First-principles data

* a-InGaZnO4 (cooling rate 3 K/ps), O atom (bonded to 1 Ga and 3 Zn; to 1 In, 1 Ga and 2 Zn without the defect; 2.13 Å from the defect) at interstitial H (charge -1; as a hydroxyl; nearest metals Zn at 2.3 Å, Zn at 2.5 Å, In at 2.6 Å, In at 2.6 Å and Ga at 3.0 Å): r2SCAN meta-GGA (remark: not checked against measurements; a learned potential made the glass; it may ionize in a larger cell; metals trap two of the electrons, and in HSE06 such forms are almost never as stable as charge +1; without the cell's charged background, about 0.2 eV higher per unit of positive charge; with the core hole its sign may differ) O 1s binding energy shift in the initial-state approximation, relative to the O mean in the pristine film -0.06 eV, initial-state ΔBE(O 1s) vs. the same atom without the defect -0.45 eV
* a regular Ga-O bond near the interface of amorphous Al2O3 on amorphous InGaZnO4, 2.3 Å into the amorphous InGaZnO4 from interface 1, total charge 0, reaction: among the atoms of Ga-O + H2, a step that breaks Ga-O, In-O, In-O, In-O, Zn-O, Zn-O, Zn-O, O-Al and H-H and forms In-O, In-O, Zn-O, Zn-H, Zn-O, O-H and O-Al: r²SCAN+rVV10 (remark: one path at one site in one model; may include a change elsewhere in the stack; not checked against measurements) reaction energy ΔE_r (E_FS − E_IS) 0.70 eV
* bare α-Al2O3(0001), C atom (bonded to 2 H, O and C; one of 4 alike) of intact adsorbed Si(OEt)4, coverage 0.73 per nm²: r²SCAN on r²SCAN+rVV10 geometries ground-state QTAIM charge of C 0.54 e, Bader charge on C in the core-hole state, including the charge of the hole -0.58 e, ΔN_Bader of the adsorbate (core-hole state minus ground state, overestimates charge transfer) 0.09, range of initial-state C 1s core-level shifts among like atoms (max − min) 0.45 eV
* thermal ALD of Mo on Mo(110) using MoCl4 followed by AlH3(N(CH3)3), doses: 10 Pa for 2 s then 100 Pa for 10 s, with 5 s purges: a mean-field microkinetic model on RPBE//rev-vdW-DF2 (worse than guessing on published processes) (remark: this model missed its lab check; saturation is unsure, as dense layers rebuild the surface; the cycles deposit an excess of the co-reactant's metal, off the film's composition; the co-reactant alone keeps depositing its own metal) net Mo GPC at 200 °C 27 atoms/nm²
* VSi2 (#180), Ti replacing Si: r2SCAN meta-GGA point-defect relaxation volume from a 243-site supercell calculation 6.0 Å^3, separation between the defect atom and its nearest Si neighbour 2.54 Å, displacement of the Ti defect atom from its site center 0.07 Å, Q_Bader(Ti), defect atom 1.15 e
* surface-fluorinated β-Ga2O3(010), 11.6 F nm⁻², reaction Ga(CH3COO)2* + F* → Ga vacancy + GaF(CH3COO)2(g) at a top Ga atom (originally bonded to 3 F and 2 O), periodic surface cell, 1.37 nm² in area: HSE06-D3(BJ)//r²SCAN+rVV10 (remark: not checked against measurements; a state may be metastable; the surface is metastable, as it has a lower form) E_des of the etch product 5.49 eV
* otherwise H-covered Si(001)-2×1, with one Sn atom in the nearest like top site that isn't bonded to the site, reaction Ge2H6(g) → GeH3* + GeH3* (dissociative adsorption) at the two atoms of one dimer (bare Si and bare Si), 2.36 nm² cell: RPBE//r²SCAN+rVV10 (remark: not checked against measurements) E_ads of the unreacted molecule (negative = bound) 0.25 eV, energy of the product relative to the separated reactants -1.82 eV
* L12 TiIr3, single-crystalline, (111) top surface, in-plane current with I ⟂ [10-1], specularity parameter p = 0 at all surfaces: r²SCAN + a Boltzmann size-effect model (remark: not checked against measurements; its bulk resistivity comes from a calculation that missed its lab check) thin-film resistivity at 295 K and 5 nm thickness 20.7 μΩ cm, thin-film resistivity at 295 K and 10 nm thickness 16.7 μΩ cm, thin-film resistivity at 295 K and 20 nm thickness 14.6 μΩ cm
* rutile TiO2 codoped with 1 In_Ti and 1 Ta_Ti per 8 f.u., stress-free Cm structure, most stable atomic arrangement found, ideal rutile cell setting (a ≤ b): DFT-LDA (remark: not checked against measurements; functionals give different space groups; the cell is polar, so this may be a frozen ferroelectric's response; undoped rutile TiO2 comes out much too soft; includes local shifts around the defects) ionic polarisation (point-charge model, formal valences) 4.0 μC/cm²
* wurtzite GaN (P63mc), Fe on Ga's site next to a vacancy of N, charge +1, spin 5/2, about Cs symmetry, nucleus: Ga with 4 N at 1.94 to 1.96 Å, 3.19 Å from the atom with the most spin, mean of 2 alike: HSE06 hybrid DFT (remark: the isotropic part lacks core polarization) ⁶⁹Ga principal hyperfine coupling constant (smallest in magnitude) 6.09 MHz, ⁶⁹Ga principal hyperfine coupling constant (second largest in magnitude) 6.74 MHz, principal value of A(⁶⁹Ga) with the greatest magnitude 10.1 MHz
* Cl⁻ binding to [SnCl3(H2O)3]⁺ in water (giving [SnCl4(H2O)2] + H2O): LC-ωPBE-D3(BJ)/SMD//B3LYP-D4 with no outer waters (remark: the same calculation in ωB97M-V/SMD missed its lab check; the method's mean absolute error on like measurements is 8.8 log units) log K for binding at 25 °C 13.6
* amorphous indium gallium zinc oxide with an atomic ratio of In:Ga:Zn = 1:1:2, Zn atom (bonded to 4 O at 1.97 to 2.04 Å), quenched structure 4, no defects: LAK on r²SCAN geometries (remark: such values missed their lab check; a learned potential made the glass) zinc-67 quadrupolar coupling C_Q 28.7 MHz
* MoF6/MoSi2(10-11) (hexagonal phase, Si termination): RPBE//rev-vdW-DF2 (remark: the same calculation in rev-vdW-DF2 missed its lab check on binding energies; the surface itself rearranges) ΔG of adsorption at 200 °C and a pressure of 10 Pa, harmonic adsorbate model 0.18 eV, ΔG of adsorption at 300 °C and a pressure of 10 Pa, harmonic adsorbate model 0.41 eV, ΔG of adsorption at 400 °C and a pressure of 10 Pa, harmonic adsorbate model 0.63 eV
* reactant complex of the gas-phase oxidative addition Rh(C2H4)(acac) + NH3 → RhH(C2H4)(acac)(NH2), singlet; acac: acetylacetonate: r²SCAN-D4//ωB97X-D3(BJ) (remark: not checked against measurements) enthalpy at 298 K with respect to the infinitely separated reactants -151.3 kJ mol⁻¹
* bare (010) surface of NiSi (space group Pnma, b < a and b < c), surface Ni atom (bonded to 4 Si, and to C of the adsorbate; 0.2 Å above the adsorbate-free surface's top heavy atom) beside intact adsorbed Mo(CO)6, coverage 0.89 × 10¹⁴ cm⁻²: r²SCAN ΔSCF on r²SCAN+rVV10 geometries (remark: its lab check passed, but had no case like this; the thin slab distorts; the surface is metastable, as it has a lower form; at best metastable, as a reacted form is lower; a bond of the surface opens) Ni 2p3/2 CLS relative to the substrate component -0.04 eV, initial-state component of the Ni 2p3/2 binding energy shift with respect to the substrate line -0.03 eV, Ni 2p3/2 final-state shift vs. the substrate line -0.01 eV
* amorphous In-Ga-Zn oxide (In:Ga:Zn = 1:3:2), O atom (bonded to 2 In and 1 Ga at 1.84 to 2.16 Å), defect-free, quenched sample 5: LAK on r²SCAN geometries (remark: such values missed their lab check; a learned potential made the glass) ¹⁷O QCC (C_Q) 5.30 MHz
* AlN, Pt replacing Al: HSE06 hybrid DFT spectral width of the emission at T = 300 K (h⁺ capture, initial q = -1) 0.53 eV
* La substituting for Hf in a Ti3AlC(001)/monoclinic HfO2(001)/Ti3AlC(001) stack, 2.8 Å from the electrode surface plane at interface 1, coordinated by 6 O, 7.5×10¹³ cm⁻²: HSE06 hybrid DFT (remark: one site in one model; run without spin; only its sign was checked against measurements) shift in electron barrier height (positive if the EWF increases) 0.12 eV
* (2,4-dimethylpentadienyl)(ethylcyclopentadienyl)ruthenium adsorbed on amorphous HfO2 with 6.7 OH per nm², non-dissociative adsorption, θ = 0.84 nm⁻²: r²SCAN+rVV10 (remark: one small patch, and a learned potential made the glass) net atoms-in-molecules (Bader) charge on the adsorbate 0.04 e, vacuum energy level shift on adsorption -0.40 eV
* amorphous oxide of In and Ga in the atomic ratio 3:1, In atom (bonded to 6 O at 2.12 to 2.23 Å), quenched structure 1, no defects: r²SCAN with semicore states (remark: such values missed their lab check, which had only other elements; a learned potential made the glass) ¹¹⁵In quadrupole coupling C_Q (eQV_zz/h) -23 MHz
* clean (0001) facet of Ru, MoO2Cl2 adsorbed on a full inhibitor layer of butylphosphonic acid (bound by BuPO3H2 → PC4H10O3* + ½ H2; 5.7 per nm²), less one molecule per cell,, 1.57 nm² periodic slab, gas held at 10 Pa: transition-state theory on optB88-vdW//r²SCAN+rVV10 (remark: not checked against measurements; the reference layer relaxed to a lower form; with estimated vibrations) log10 θ_mol,eq (fractional, non-reactive) at 400 °C 0.0
* gas-phase ion-pair formation e⁻ + SiI(NMe2)3 → Si(NMe2)3⁺ + I⁻ + e⁻: ωB97M-V//ωB97X-D3(BJ) (remark: not checked against measurements) E_th (thermochemical, 0 K) 5.46 eV
* ScOs2 (P63/mmc), r2SCAN structure: HSE06 + Boltzmann transport with a constant relaxation time (remark: the same calculation in r2SCAN missed its lab check on Hall coefficients for a constant mean free path; a component's sign depends on the scattering that is assumed; so anisotropic that a polycrystal's value can lie far from the mean) ordinary Hall coefficient R_0 at 295 K in a weak field parallel to a (negative for electron-like carriers) 0.325 ×10⁻¹⁰ m³/C, low-field ordinary R_H (295 K, H ∥ c) 1.06 ×10⁻¹⁰ m³/C, ordinary Hall coefficient R_0 in the weak-field limit at 295 K, averaged over directions (negative for electron-like carriers) 0.569 ×10⁻¹⁰ m³/C
* gas-phase reaction SiH3(dmp) → SiH3 + dmp, dmp: 3-dimethylaminopropyl: ωB97M(2)//PBE0-D3(BJ) (remark: not checked against measurements) bond dissociation enthalpy at 298 K 368.0 kJ mol⁻¹